| Formula | Symmetry | System | Functional | Remark | Net moment [μB per atom] |
|---|---|---|---|---|---|
| tetragonal RhFe2Zr3 | P4/mmm | (101) surface plane, thickness t = 12.0 Å | DFT-HSE06 | - | 0.42 |
| tetragonal Co3Fe | I4/mmm | - | DFT-HSE06 | - | 2.14 |
| Hf2VS3Se3 | Cm | - | rVV10 | - | 0.12 |
| MnCoTe2 | P-4m2 | sheet, 2 layers | DFT (LDA) | doubtful | 0.48 |
| monoclinic ordered Li2Mg0.5Cd0.5CoN2 | Pm | - | SOGGA | not the ground state | 0.36 |
| orthorhombic FeNb2Ta3 | Cmmm | (100) surface plane, thickness t = 9.0 Å | HSEsol | - | 0.27 |
| tetragonal Rh3MnHf4 | P4/mmm | (110) surface plane, thickness t = 6.8 Å | DFT-HSE06 | - | 0.32 |
| La3Cu2Sn2 | Immm | (100) surface, 10.9 Å film | r²SCAN+D3(BJ)-ATM | - | 0.16 |
| orthorhombic NiZn3O4 | Cmmm | - | DFT-HSE06 | not the ground state | 0.25 |
| rhombohedral NiPd5 | R32 | - | DFT-HSE06 | - | 0.45 |
| Ni3Sn-type Pt3U | - | (0001) surface plane, thickness t = 5.0 Å | DFT (LDA) | - | 0.36 |
| Co8Sn | I4/mmm | (101) surface, 9.7 Å film | DFT-PBEsol | - | 1.40 |